Crystal & Symmetry & Case & Functional & Electronic density of states near the Fermi level (within about 0.2 eV) [states/eV per atom] \\
\hline
ScAuIn (10$\bar{1}$0) & P$\bar{6}$2m & 4.4 Å thick layer & r²SCAN+SOC & 0.994 \\